Computed values

Compound & Case & Method & Remark & VBM of the upper half of the slab vs. vacuum [eV] & LUMO level of the upper half of the slab relative to vacuum [eV] \\
\hline
NH$_{2}$/H-terminated GaN(10-10) (NH$_{2}$ on every top Ga, H on every top N) with 4.1 NH$_{2}$ nm⁻² exchanged for Cl & simulation cell with a 0.99 nm² cross-section parallel to the surface & r2SCAN+rVV10 & - & -6.06 & -3.28 \\
diamond(100)-(2×1), with one H on each dimer atom, after adsorbing 4.0 HCl per nm² & 1.01 nm² cell & HSE06//r2SCAN+rVV10 & a rebuilt layer, which a real surface needn't reach; r2SCAN+rVV10 missed its lab check on level shifts & -5.62 & -1.15 \\